| Crystal | Case | Functional | Remark | d_min(O–Zr) [angstrom] | Largest bonded O–Zr distance [angstrom] | d(O–Si_ads) [angstrom] |
|---|---|---|---|---|---|---|
| OH-terminated m-ZrO2(-111) (4.5 bridging OH nm⁻²) | surface O atom (bonded to 2 Zr, and to Si of the adsorbate; 0.3 Å below the adsorbate-free surface's top heavy atom) beside the adsorbed product of the step O-H* + SiH2(NEt2)2 → O-SiH2(NEt2)* + HNEt2, surface concentration Γ = 0.75 nm⁻² | r²SCAN+rVV10 | the product may have lower forms | 2.15 | 2.32 | 1.62 |